crystal; symmetry; case; functional; remark; result
CuPtF6; P-31c; -; DFT (r2SCAN); doubtful: the cells may differ in a second way, such as a distortion that only some of them made, so their differences needn't come from the stated change; D(E) averaged from about 0.4 eV below to about 0.4 eV above E_F 0.340 states/eV per atom
(001) MgHgO2 surface; C2/c, No. 15; 8.0 Å slab; DFT-LDA; -; electron affinity 3.9 eV
(110) BaZrF6 surface; Cmme, No. 67; 9.5 Å slab; hybrid DFT (HSE06); -; electron affinity 1.3 eV
VPt3S2Se6; -; bismuth dopant on a sulfur site (next to 3 Pt) in a sheet, 1-in-6 replacement; SevenNet-l3i5 (machine-learned potential); -; substitution energy E_sub 0.2 eV
Cd3Hg5Te8; Cm, No. 8; bismuth dopant on a tellurium site (site 6 of 8), 1-in-16 replacement; DFT (PBEsol); doubtful; "M_tot per cell 0.115 μB; maximum spin magnetic moment on a single atom 0.020 μB"
Pb4SnSe5; C2/m, No. 12; -; N12; doubtful: the gap is so narrow that the bands may be inverted; reciprocal of the direction-averaged inverse hole effective mass 0.103 m_e
CaTl2O4; Cmcm, No. 63; neutral vacancy on the thallium sublattice, supercell size: 42 atoms; r2SCAN+D4; doubtful: the moment doesn't fit the electron count, so bands are partly filled on this k-mesh; "M_tot per cell 2.863 μB; maximum spin magnetic moment on a single atom 0.769 μB"
RbLiH2Br3Cl; P1, No. 1; -; PET-MAD-S 1.6 (machine-learned potential); -; E_form -1.2 eV atom⁻¹
Y2Ni2Cu3; C2/m, No. 12; neutral copper-on-yttrium antisite, supercell size: 28 atoms; DFT (PBEsol); -; D(E) averaged from about 0.4 eV below to about 0.4 eV above E_F 0.587 states/eV per atom
SrRu2Ge2; I4/mmm; -; DFT (PBEsol); -; E_form -0.5 eV atom⁻¹
(110) BiO2 surface; C2/c, No. 15; 15.4 Å slab; DFT (r2SCAN); -; work function Φ 5.4 eV
BaScIrO6; P312; neutral Ir interstitial, 27-atom cell; DFT-LDA; -; "D(E) averaged from about 0.4 eV below to about 0.4 eV above E_F 0.470 states/eV per atom; near-E_F spin polarization -2.58 %; M_tot per cell 8.178 μB; maximum spin magnetic moment on a single atom 1.398 μB"
Ti3TaNb3C7; R3m, No. 160; nitrogen dopant on a carbon site (site 5 of 7), doped with 14.3% nitrogen; HSE12s; -; D(E) averaged from about 0.4 eV below to about 0.4 eV above E_F 0.246 states/eV per atom
CdSn2Te3; I4/mmm, No. 139; germanium dopant on a tin site, 1-in-10 replacement; DFT (PBEsol); -; substitution energy E_sub 0.4 eV
TlCdSbBr6; P312, No. 149; -; MACE-MPA-0+D3(BJ) (machine-learned potential); without LO-TO splitting; maximum zone-center phonon frequency (no LO-TO splitting) 172 cm^-1
CsCl-type RuSi; Pm-3m, No. 221; -; WC; -; D(E) averaged from about 0.4 eV below to about 0.4 eV above E_F 0.154 states/eV per atom
In4ClI3; Cmmm, No. 65; neutral iodine-on-chlorine antisite, 32-atom simulation cell, with respect to the elemental phases; r2SCAN+rVV10; doubtful: the cell's symmetry or starting geometry may have kept it from a lower structure; E_f 0.4 eV
RuRh2Pd; P4/mmm; (110) surface, 3.8 Å film; hybrid DFT (HSE06); -; D(E) averaged from about 0.2 eV below to about 0.2 eV above E_F 1.097 states/eV per atom
Pt2Cu2Al; R-3m, No. 166; gold dopant on a platinum site, 1-in-14 replacement; N12; -; D(E) averaged from about 0.4 eV below to about 0.4 eV above E_F 0.546 states/eV per atom
(11-20) Co3NiCu2 surface; P-6m2, No. 187; 3.7 Å slab; DFT (PBEsol); -; surface energy 2.6 J/m2
Pt4S4Se3Te; P3m1, No. 156; neutral hydrogen at an interstitial site, supercell size: 36 atoms; rVV10; -; D(E) averaged from about 0.4 eV below to about 0.4 eV above E_F 0.292 states/eV per atom
Sr2Zn3O5; Immm; -; hybrid DFT (HSE06); -; volume 13 Å³ per atom
(100) AgCuAl2S4 surface; I-42m, No. 121; 13.3 Å slab; PET-MAD-S 1.6+D3(BJ) (machine-learned potential); -; surface energy 1.4 J/m2
Hg2ZnSTe2; P3m1; (11-20) surface, 6.5 Å film; TASK; -; calculated band gap E_g 1.7 eV
(11-20) MgPbSnSe3 surface; P3m1, No. 156; 6.2 Å slab; HSEsol; -; calculated band gap E_g 0.9 eV
PdSnSe4; C2/m; Te substituting for Se (next to 2 Pd and 1 Sn), 1 in 24; r2SCAN+D3(BJ); -; "lattice parameter along the a axis 11.65 angstrom; unit-cell edge length b 3.794 angstrom; unit-cell edge length c 6.495 angstrom; mean dopant–neighbour distance over the 3 closest atoms 2.726 angstrom; atomic volume change ΔΩ/Ω_0 0.968 %"
Ba2PN3; P-1; Pb substituting for Ba (11-fold site), 1 in 12; DD-r2SCANH+SOC; -; "calculated maximum gap around the Fermi energy 3.536 eV; calculated energy gap between occupied and unoccupied states 3.536 eV"
(100) V8Mo surface; I4/mmm, No. 139; 4.5 Å slab; DFT-LDA; -; calculated band gap E_g 0.0 eV
GaAl2As3; P63mc; (10-10) surface, 6.9 Å film; DFT (r2SCAN); -; E_vac − E_VBM 5.5 eV
Rb2TeSe2; Cmc21; (110) surface, 12.7 Å film; DFT (PBEsol); -; surface energy 0.2 J/m2
MgC2; P42/mnm, No. 136; tellurium dopant on a magnesium site, 1-in-8 replacement; hybrid DFT (HSE06); -; substitution energy E_sub 5.4 eV
BaCa3Pd; Pm-3m, No. 221; neutral vacancy on the calcium sublattice, 35-atom simulation cell, with respect to the elemental phases; hybrid DFT (HSE06); doubtful: it includes the strain energy of another functional's geometry; E_f 1.2 eV